Task: estimate the PBE0 result for ZrVO4 (space group C2/m).
Answer: calculated largest energy gap near the Fermi level 3.827 eV, calculated highest occupied to lowest unoccupied eigenvalue gap 3.827 eV and maximum atom-resolved spin moment 0.791 μB

Q: What does DFT-r2SCAN give for Na replacing Mg in ZnCd2MgTe4 (space group Pmm2) (1 in 4)?
A: The calculated largest energy gap near the Fermi level is 1.661 eV and the calculated highest occupied to lowest unoccupied eigenvalue gap is 0.000 eV.

Q: What does DFT-HSE06 give for Be replacing Sb (next to 3 Se and 3 Te) in Sb2Se2Te (space group R3m) (12.5% Be)?
A: The calculated largest energy gap near the Fermi level is 0.608 eV and the calculated highest occupied to lowest unoccupied eigenvalue gap is 0.000 eV.

Task: estimate the DFT-HSE06 result for CdPb2SeTe2 (space group P-3m1).
Answer: calculated largest energy gap near the Fermi level 0.603 eV and calculated highest occupied to lowest unoccupied eigenvalue gap 0.603 eV

Task: estimate the DFT-HSE06 result for a neutral Cd vacancy defect (site 4 of 4) in ZnCd7S8 (space group Imm2) (32-atom cell).
Answer: calculated largest energy gap near the Fermi level 1.168 eV and calculated highest occupied to lowest unoccupied eigenvalue gap 0.000 eV

Q: What does ωB97X give for KCr3S5 (space group C2/m) (remark: not the ground state)?
A: The calculated largest energy gap near the Fermi level is 6.406 eV, the calculated highest occupied to lowest unoccupied eigenvalue gap is 6.406 eV and the maximum atom-resolved spin moment is 3.011 μB.

Q: What does DFT-HSE06 give for SrSiO3 (space group Pm-3m)?
A: The calculated largest energy gap near the Fermi level is 4.771 eV and the calculated highest occupied to lowest unoccupied eigenvalue gap is 4.771 eV.

Task: estimate the DFT-r2SCAN result for Cs2GeSe4 (space group P-1).
Answer: calculated largest energy gap near the Fermi level 2.090 eV and calculated highest occupied to lowest unoccupied eigenvalue gap 2.090 eV

Task: estimate the DFT-PBEsol result for N replacing O (4-fold site) in AuSrO2 (space group C2/m) (1 in 12) (remark: doubtful).
Answer: calculated largest energy gap near the Fermi level 0.680 eV

Q: What does HSE06+D3(BJ) give for AgNCO (space group P21/m)?
A: The calculated largest energy gap near the Fermi level is 4.466 eV and the calculated highest occupied to lowest unoccupied eigenvalue gap is 4.466 eV.

Q: What does r²SCAN0 give for KClF6 (space group R-3)?
A: The calculated largest energy gap near the Fermi level is 5.321 eV and the calculated highest occupied to lowest unoccupied eigenvalue gap is 5.321 eV.

Task: estimate the HISS result for Ag2BeSiS4 (space group I-4).
Answer: calculated largest energy gap near the Fermi level 3.978 eV and calculated highest occupied to lowest unoccupied eigenvalue gap 3.978 eV

Q: What does DFT-HSE06 give for a neutral Te vacancy defect (site 2 of 2) in Cd3S2Te (space group Cm) (36-atom cell)?
A: The calculated largest energy gap near the Fermi level is 1.559 eV and the calculated highest occupied to lowest unoccupied eigenvalue gap is 1.559 eV.

Q: What does DFT-HSE06 give for Hg2CdS3 (space group Cm)?
A: The calculated largest energy gap near the Fermi level is 0.964 eV and the calculated highest occupied to lowest unoccupied eigenvalue gap is 0.964 eV.

Task: estimate the DFT-PBEsol result for P substituting for S in MnS (space group I-4m2) (1 in 16).
Answer: calculated largest energy gap near the Fermi level 0.422 eV and calculated highest occupied to lowest unoccupied eigenvalue gap 0.000 eV

Q: What does DFT-HSE06 give for Al3GaSb4 (space group Amm2)?
A: The calculated largest energy gap near the Fermi level is 1.151 eV and the calculated highest occupied to lowest unoccupied eigenvalue gap is 1.151 eV.

Q: What does DD-RSH-CAM give for Sn replacing Bi in BiScK2Te4 (space group P2/m) (1 in 4)?
A: The calculated largest energy gap near the Fermi level is 1.226 eV, the calculated highest occupied to lowest unoccupied eigenvalue gap is 0.262 eV and the maximum atom-resolved spin moment is 0.156 μB.

Q: What does r²SCAN0 give for a neutral Sb-on-P antisite defect (site 4 of 6) in Al4Ga3P6Sb (space group R3m) (42-atom cell)?
A: The calculated largest energy gap near the Fermi level is 1.364 eV and the calculated highest occupied to lowest unoccupied eigenvalue gap is 1.364 eV.

Q: What does DFT-HSE06 give for Zn replacing Al (4-fold site) in Al2Ca2O5 (space group Fmmm) (1 in 8)?
A: The calculated largest energy gap near the Fermi level is 5.012 eV and the calculated highest occupied to lowest unoccupied eigenvalue gap is 0.000 eV.

Q: What does DFT-r2SCAN give for O substituting for H (12-fold site) in Ba2H3Br (space group P-3m1) (8.33% O) (remark: doubtful: the moment doesn't fit the electron count, so bands are partly filled on this k-mesh)?
A: The calculated largest energy gap near the Fermi level is 2.858 eV and the calculated highest occupied to lowest unoccupied eigenvalue gap is 0.000 eV.

Task: estimate the DFT-r2SCAN result for a neutral K-on-Tl antisite defect in TlKS (space group P21/m) (36-atom cell).
Answer: calculated largest energy gap near the Fermi level 1.944 eV and calculated highest occupied to lowest unoccupied eigenvalue gap 1.944 eV

Task: estimate the DFT-HSE06 result for Hg replacing Ga in GaLiI4 (space group I-4) (1 in 5).
Answer: calculated largest energy gap near the Fermi level 3.144 eV, calculated highest occupied to lowest unoccupied eigenvalue gap 0.549 eV, cell spin magnetic moment 1 μB and maximum atom-resolved spin moment 0.151 μB

Task: estimate the DFT-r2SCAN result for Sn6GeO8 (space group P63mc).
Answer: calculated largest energy gap near the Fermi level 2.150 eV and calculated highest occupied to lowest unoccupied eigenvalue gap 2.150 eV

Q: What does evGW@r²SCAN give for AlIn2P2As (space group Cm)?
A: The calculated largest energy gap near the Fermi level is 1.722 eV and the calculated highest occupied to lowest unoccupied eigenvalue gap is 1.722 eV.